Simulation summary

We ran CCSD(T) embedded in RPA+ on Co diffusing interstitially in bixbyite In2O3 (doubly positive, unpaired electrons: 3) (remark: this method missed its lab check) and found that its 3D migration barrier is 0.87 eV.
When Zr diffusing interstitially in zinc-blende ZnTe (singly positive, unpaired electrons: 3) is calculated with RPA+ on r2SCAN's orbitals (remark: The search reached its limit of time before it had tried every likely hop, so a lower path is likelier than usual; If the spin changes on the way, to 1 unpaired electrons, the barrier in r2SCAN could be as low as 1.38 eV; this method missed its lab check), the 3D migration barrier is 2.10 eV.
We ran CCSD(T) embedded in RPA+ on Zr diffusing interstitially in 4H-SiC (net charge +4) (remark: this method missed its lab check) and found that its migration energy within the (0 0 1) plane is 2.01 eV.
We ran r2SCAN on a learned potential's paths on Ba diffusing interstitially in Ba2Al6O11 [Pnnm, orthorhombic] (ion charge: 2, path: the easiest) and found that its diffusion energy barrier is 1.86 eV.
When K diffusing interstitially in hexagonal La2O3 (singly positive) is calculated with RPA+ on HSE06's orbitals (remark: this method missed its lab check), the migration energy within the (0 0 1) plane is 1.32 eV.
We ran hybrid DFT (HSE06) on Co migration by the interstitial mechanism in WSe2 (bulk 2H, charge 0, unpaired electrons: 1) (remark: At the lowest form or the saddle a carrier is only weakly bound, and spreads over much of the supercell; this method missed its lab check) and found that its migration energy within the (0 0 1) plane is 0.87 eV.
When Cl diffusing interstitially in zinc-blende GaP (singly positive) is calculated with CCSD(T) embedded in RPA+ (remark: not checked against measurements), the 3D migration barrier is 1.32 eV.
When Ga migration by the interstitial mechanism in AlAs [F-43m] (zinc-blende, charge +1) is calculated with DFT (r2SCAN), the 3D migration barrier is 1.38 eV.
We ran RPA+ on r2SCAN's orbitals on Ar diffusing interstitially in zircon-type HfSiO4 (net charge 0) (remark: In this method r2SCAN's two structures are level within 0.03 eV, so they probably aren't its own minimum and saddle, and its own barrier may be higher; this method missed its lab check) and found that its migration barrier along [0 0 1] is 0.01 eV.
We ran DFT (r2SCAN) on As diffusing interstitially in hexagonal BN [P6_3/mmc, hexagonal] (singly positive, unpaired electrons: 2) and found that its migration barrier within the (0 0 1) plane is 0.01 eV.
When Ta migration by the interstitial mechanism in ZnSe (zinc-blende, charge +2, unpaired electrons: 3) is calculated with hybrid DFT (HSE06) (remark: If the spin changes on the way, to 1 unpaired electrons, the barrier in r2SCAN could be as low as 1.30 eV; this method missed its lab check), the 3D migration barrier is 1.84 eV.
We ran hybrid DFT (HSE06) on Si diffusing interstitially in monoclinic HfO2 (net charge +4) (remark: this method missed its lab check) and found that its migration energy within the (1 0 0) plane is 2.54 eV.